Simulation summary

GGA-PBEsol predicts that a Li substitutional on Cu (Li_Cu) in Cu2BaSi (R-3m) (1 out of 16) has a substitution energy of 0.0 eV.
MACE-MPA-0+D3(BJ) (machine-learned potential) predicts that a Lu substitutional on Bi (Lu_Bi) (site 2 of 2) in bismuth tantalate (P-1) (1 out of 4) has a substitution energy of -5.9 eV.
r²SCAN predicts that a Bi substitutional on Te (Bi_Te) (next to 1 Au and 2 Sb) in AuBaSbTe3 (P21/m) (1 out of 12) has a substitution energy of 1.1 eV.
AM05 gives Y substituting for Au in AuIn2 (Fm-3m) (1 in 8) (remark: doubtful: it includes the strain energy of another functional's geometry) a substitution energy of 1.5 eV.
PET-OMAD-S (machine-learned potential) predicts that a Sc substitutional on Zr (Sc_Zr) in Al3Au2RhZrHf2 (Amm2) (1 out of 4) has a substitution energy of -0.1 eV.
HSE gives Pb substituting for Sn in SnTiO3 (P-1) (1 in 6) a substitution energy of -0.1 eV.
SevenNet-l3i5 (machine-learned potential) gives a Sb substitutional on Sn (Sb_Sn) in Sn2Pd4ScY (R-3m) (1 out of 8) a substitution energy of -0.2 eV.
rVV10 predicts that a Pb substitutional on Cu (Pb_Cu) in CuAu-ordered copper aluminum diselenide (1 out of 8) has a substitution energy of 1.5 eV.
DFT-LDA gives a Se substitutional on I (Se_I) in antimony sulfoiodide (C2/m) (1 out of 12) (remark: doubtful: it includes the strain energy of another functional's geometry) a substitution energy of 1.9 eV.
r²SCAN gives Al substituting for Fe (site 2 of 2) in Mn3Fe4 (R3) (1 in 20) (remark: doubtful: the cells may be in different spin or electronic states, so their differences needn't come from the stated change) a substitution energy of -6.0 eV.
r²SCAN predicts that a Hf substitutional on Ba (Hf_Ba) (site 1 of 3) in hexagonal perovskite Ta4Ba5O15 (1 out of 5) (remark: doubtful) has a substitution energy of 4.3 eV.
GGA-PBEsol predicts that Zn substituting for Hg in HgCr2O4 (Fd-3m) (1 in 4) has a substitution energy of -2.4 eV.
SevenNet-l3i5 (machine-learned potential) predicts that a N substitutional on O (N_O) (site 3 of 3) in Ti2LaKO6 (P4/mmm) (1 out of 24) has a substitution energy of 4.8 eV.
optB88-vdW predicts that an In substitutional on Hg (In_Hg) (site 2 of 2) in Zn3Hg2MgTe6 (P3m1) (1 out of 8) (remark: doubtful: it includes the strain energy of another functional's geometry) has a substitution energy of 0.0 eV.
r²SCAN+SOC gives an Y substitutional on Sc (Y_Sc) in NbTiSc2Ge2 (P-4m2) (1 out of 8) a substitution energy of 0.2 eV.
HSE gives an Ir substitutional on Os (Ir_Os) in OsLi4H6 (R-3c) (1 out of 4) (remark: doubtful: it includes the strain energy of another functional's geometry) a substitution energy of 0.7 eV.